Formula & Symmetry & Method & Result \\
\hline
MgNbO3F & Pc & r²SCAN & ε_elec from r2SCAN 3.59 \\
CaFeSiB3 & I4/mmm & r²SCAN & calculated density 3.43 g/cm^3; E_hull (compound itself excluded from the hull) 60 meV/atom; cohesive energy of the solid 5.38 eV/atom; total DOS at the Fermi energy 0.15 per eV per atom \\
Cs2KSb & F-43m & r²SCAN & E_f -0.54 eV/atom \\
NaBa2CuThSe5 & Cm & r2SCAN+rVV10 & E_f -1.80 eV/atom \\
NaYBe2F8 & I-4 & HSE06 & magnetic moment 0.00 μB/atom \\
β-NiZn & Pm-3m & r²SCAN & shear modulus 52 GPa; tensile modulus 142 GPa \\
Tl2SnF6 & P-3m1 & a fit to the RPA's screening (on r2SCAN's bands) & range-separation parameter 1.30 Å⁻¹ \\
LuSCl & Pmmn & rev-vdW-DF2 & volume 25.3 Å^3/atom \\